{"formula": "LiZnInWN4", "sg": "Pc", "xc": "HSE06", "net magnetization [μ_B/atom]": 0.0}
{"formula": "YSi2", "sg": "P6/mmm", "xc": "r2SCAN", "net magnetization [μ_B/atom]": 0.0}
{"formula": "Na₂Ca₂N", "sg": "P3̄m1", "xc": "r²SCAN+rVV10", "net magnetization [μ_B/atom]": 0.0}
{"formula": "Ti3Ni2Ga", "sg": "Fd-3m", "xc": "r2SCAN", "net magnetization [μ_B/atom]": 0.3}
{"formula": "Mg3ZnO4", "sg": "Pm-3m", "xc": "HSE06", "net magnetization [μ_B/atom]": 0.0}
{"formula": "LiAlGe", "sg": "F4̄3m", "xc": "r2SCAN", "net magnetization [μ_B/atom]": 0.0}
{"formula": "CaHfNi₂Sb₂", "sg": "P4̄m2", "xc": "r2SCAN", "net magnetization [μ_B/atom]": 0.0}
{"formula": "Al₄Rh₂O₉", "sg": "P6₃22", "xc": "HSE06", "net magnetization [μ_B/atom]": 0.0}